First-principles data

| formula | symmetry | system | functional | result |
|---|---|---|---|---|
| PbHgTe2 | No. 156 | - | SevenNet-l3i5 (machine-learned potential) | elastic constant C44 0.75 GPa; Poisson's ratio (Hill average) 0.434 |
| La3FeAl2O9 | No. 65 | +1.5% (001) biaxial strain | PBEsol | longest distance from Fe to its first shell of neighbours 1.987 Å; strain normal to the (001) plane 0.038 % |
| NaCuS | P4/nmm | +3% biaxial strain in the (001) plane | r²SCAN | electron effective mass 0.17 m_e |
| HfGeO4 | No. 109 | in the HfTiO4 lattice | PBEsol | calculated band gap 1.53 eV |